Simulation summary

Compound  Symmetry  System  Functional  Remark  Enthalpy of formation [eV per atom]  measured
Ti6O  P-31m, #162  -  LDA  doubtful: it includes the strain energy of another functional's geometry  -0.9  -
HfNbN2  P-6m2, #187  -  PBE  -  -1.4  -
MgZn2O3  C2/m, #12  ordered, space group C2/m, 44% unlike pairs  MACE-MPA-0 (machine-learned potential)  -  -1.9  -
calcite-type indium(III) borate  R-3c, #167  -  LDA  doubtful: it includes the strain energy of another functional's geometry  -2.4  -
Mo2Nb3N5  R-3m, #166  -  PBEsol  doubtful: it includes the strain energy of another functional's geometry  -1.0  -
Ge11C  P3m1, #156  -  r2SCAN+D3(BJ)  -  0.2  -
indium(II) telluride (InTe)  P63/mmc, #194  -  PBEsol  -  -0.2  InTe (I4/mcm): formation enthalpy = -17.2 kcal/mol (298 K)
CrMoN2  P-3m1, #164  ordered, space group P-3m1, 62% unlike pairs  WC  doubtful: it includes the strain energy of another functional's geometry  -0.6  -
TaWGe2  P4/mmm, #123  -  PBEsol  -  0.5  -
monoclinic Ba2BiTaO6  -  -  TPSS  doubtful: it includes the strain energy of another functional's geometry  -2.6  -
Sr2Hf2SiCl5  Immm, #71  -  MACE-MPA-0 (machine-learned potential)  -  -1.6  -
SrPbTi2O6  Fm-3m, #225  -  SevenNet-l3i5 (machine-learned potential)  -  -2.7  -
Ga4SbAs3  P-43m  -  PET-OMat-S (machine-learned potential)  -  -0.3  -
Nb2ReS6  -  sheet  PBEsol  -  -1.0  -
TiPt3Si4  Pm, #6  -  PBEsol  doubtful: it includes the strain energy of another functional's geometry  -0.6  -
AgGaSeS  I212121, #24  -  LDA  -  -0.5  -